compound	symmetry	system	method	remark	result
ScBiRu2O6	R3	neutral ruthenium-site vacancy (VRu) (site 1 of 2), 30-site supercell	r²SCAN	doubtful: the average over energy may be far from the value at the Fermi level itself, and can even change the other way	density of states within about 0.4 eV of the Fermi level 0.652 states/eV per atom
Ca2YAu3	Cmmm	(010) facet, 15.2 Å thick	HSE06	-	calculated band gap 0.00 eV
Cd3SnPb2As3Sb3	Cm	-	rev-vdW-DF2	-	density of states within about 0.4 eV of the Fermi level 0.184 states/eV per atom
Ti3VN4	Pm-3m	-	SCAN	-	net magnetic moment 0.24 μB per atom
IrRh4	R-3m	Pd substituting for Rh (next to 3 Ir and 9 Rh), 1 in 28	r2SCAN+rVV10	-	density of states within about 0.4 eV of the Fermi level 1.244 states/eV per atom
AuGeP2	I-42d	(110) facet, 5.9 Å thick	r²SCAN	-	surface energy 0.78 J/m²
Ge3SiC4	P-6m2	neutral Ge interstitial, 32-atom cell, from the pure elements	r2SCAN+rVV10	-	formation energy 1.24 eV
NiTeO4	Imma	neutral lithium interstitial (Li_i), 24-site supercell	PBEsol	not the ground state; doubtful: the moment doesn't fit the electron count, so bands are partly filled on this k-mesh	net spin moment of the cell 8.664 μB; largest spin moment on one atom 1.547 μB
SrV2O6	C2/c	(001) surface, 11.2 Å film	HSE06	-	calculated band gap 4.29 eV
AgInGeO4	I-4	(100) facet, 10.8 Å thick	SOGGA	-	ionization potential 7.01 eV
ZrTa5Mo6	Immm	(001) surface, 13.6 Å film	HSE06	-	density of states within about 0.2 eV of the Fermi level 0.700 states/eV per atom
CdPbS2	C2/m	-	PBEsol	-	volume 22.7 Å³ per atom
CdHg2Zn2Te5	I-4m2	-	PET-OMAD-S (machine-learned potential)	-	formation energy -0.28 eV per atom
CdGaNO	Pca21	(110) surface, 8.9 Å film	optB86b-vdW	-	ionization potential 5.56 eV
Pt2Pd8Bi	C2/m	-	PET-OMAD-S (machine-learned potential)	-	volume 15.4 Å³ per atom
Ca5Ge3O11	P-1	gallium-on-germanium substitution (GaGe) (site 2 of 3), site fraction 1/6	HSE06	-	lattice constant a 7.035 Å; lattice constant b 7.033 Å; lattice constant c 11.08 Å; mean distance from the doped site to its 4 nearest neighbours 1.839 Å; change in volume per atom 1.394 %
Au3In5Sn	P3m1	neutral Au-on-In antisite (site 1 of 5), 36-atom cell	r²SCAN	-	density of states within about 0.4 eV of the Fermi level 0.338 states/eV per atom
Yb2MnSe4	Fd-3m	neutral manganese-site vacancy (VMn), 28-site supercell	r²SCAN	4f moments left out	density of states within about 0.4 eV of the Fermi level 0.324 states/eV per atom; spin polarisation near the Fermi level 53.83 %; net spin moment of the cell 13.01 μB; largest spin moment on one atom 4.234 μB
WRh3	P6_3/mmc	(10-11) facet, 6.4 Å thick	HSE06	-	work function 4.63 eV
AgCu2Al	Pmmn	(100) facet, 4.3 Å thick	HSEsol	-	density of states within about 0.2 eV of the Fermi level 0.410 states/eV per atom
VHf2NbO8	Cmm2	neutral Hf vacancy (site 2 of 2), 24-atom cell	PBEsol	-	mean outward shift of the defect site's first shell of neighbours 0.161 Å; largest shift of a host atom 0.428 Å
Co2ZnAl3	P4/mmm	(110) facet, 4.0 Å thick	PBEsol	-	largest spin moment on one atom 0.561 μB
KNa2P	Pmmn	(010) facet, 12.8 Å thick	HSE12	-	ionization potential 2.97 eV
SrV3O8	C2/m	(100) facet, 8.6 Å thick	PBEsol	-	largest spin moment on one atom 0.528 μB
Y2CuGa	-	slab cut parallel to the (110) plane, ca. 7 Å thick, outermost gallium exchanged for gold	LDA	-	work function 3.59 eV
β-Li3TaO4	-	niobium-on-tantalum substitution (NbTa), site fraction 1/4	HSE06	doubtful: it includes the strain energy of another functional's geometry	substitution energy 0.49 eV
Li3CeSb2	P-3m1	(10-10) facet, 7.9 Å thick	PBEsol	-	work function 3.43 eV
Mg3Zr4	-	slab cut parallel to the (101) plane, approx. thickness: 9 Å, orientation: {771} (parent cubic basis), substitution: Li for outermost Mg	r²SCAN	-	calculated band gap 0.00 eV
Y4Zn3Al	Pmmm	neutral Al vacancy, 32-atom cell	r²SCAN	-	density of states within about 0.4 eV of the Fermi level 0.757 states/eV per atom
Ca2Pd3Si	R-3m	germanium-on-silicon substitution (GeSi), site fraction 1/4	r²SCAN	-	lattice constant a 5.605 Å; lattice constant c 12.11 Å; mean distance from the doped site to its 6 nearest neighbours 2.647 Å; change in volume per atom 0.703 %
Ga2Al4P3As3	Pm	tellurium-on-arsenic substitution (TeAs) (site 3 of 3), site fraction 1/6	r²SCAN	-	lattice constant a 6.871 Å; lattice constant b 3.988 Å; lattice constant c 9.662 Å; mean distance from the doped site to its 4 nearest neighbours 2.665 Å; change in volume per atom 2.205 %
MoSi2-type Ti2Pd	I4/mmm	(101) surface, 14.7 Å film	BLYP	-	work function 3.00 eV